Simulation summary

Compound; Space group; System; Theory; Remark; Result
gaseous InMe(NCO)⁻; -; singlet, anion of: (isocyanato)(methyl)indium; ωB97X-D3(BJ); -; "Hirshfeld atomic charge of In 0.03 e; q_Hirshfeld(CH₃) -0.39 e; Hirshfeld charge on the isocyanato ligand -0.64 e"
monoclinic ZnGaInO4; P2/m, No. 10; P-on-O substitution (P_{O}), Ga/Zn row ordering, q = +1, point group C1, approximately Cs; r²SCAN; the structure may be metastable in r2SCAN; "P-O bond distance at the defect site 1.703 angstrom; total spin magnetic moment 0 μB"
aqueous cleavage of the Ge-Ge bond of Ge(OGeH3)3-GeH3 (a cluster model of germanium under its native oxide) by OH⁻; -; plus 3 explicit H2O, etchant conc. 1 M, proceeding associatively; LC-ωPBE-D3(BJ)/SMD//B3LYP-D4; "this method missed its lab check; ωB97M-V's barriers for Ge and SiGe are far above those from measured etch rates"; "ΔG‡(25 °C, largest rise from reactants or any earlier minimum) 92.6 kJ mol⁻¹; log10 of the Eyring rate constant per bond (s⁻¹) at 25 °C and 1 M etchant -3.4"
NH2N adsorbed on N/Ti-terminated TiN(100); -; -; rev-vdW-DF2; -; "minimum adsorbate–surface N–Ti distance 1.79 angstrom; nitrogen–nitrogen bond length in the adsorbate 1.43 angstrom; internal N-H bond length of the adsorbate 1.03 angstrom"